DFT results

| Crystal | Symmetry | Case | Functional | Remark | Result |
|---|---|---|---|---|---|
| BaNb2O6 | Pbam | - | HSE06 hybrid DFT | without LO-TO splitting | highest optical phonon frequency at Γ 861 cm⁻¹ |
| GaCl2I | C2/m | - | HSE06+D3 | - | calculated band gap E_g 4.15 eV |
| Ca₆SnO₈ | Fm3̄m | at 4.5 GPa | HSE06 hybrid DFT | - | volume 13.9 Å³ per atom |
| ordered Hf₀.₅Zr₀.₅TaN₂ | Pmm2 | - | optB88-vdW | - | calculated band gap E_g 0.00 eV |
| ordered In₀.₂Ga₀.₆Al₀.₂Sb | R3m | -2% biaxial strain in the (0001) plane | r2SCAN meta-GGA | - | volume 29.3 Å³ per atom |
| CoCu | Amm2 | - | OFR2 | doubtful: it includes the strain energy of another functional's geometry | formation energy per atom 0.16 eV per atom |
| Sn₂SiS₃Se₃ | P3m1 | - | HSE06+D3(BJ) | - | lowest zone-center optical phonon frequency (negative if imaginary) 24.79 cm⁻¹ |
| LaH2I | P-3m1 | - | r²SCAN+rVV10+SOC | - | electron effective mass 0.95 mₑ |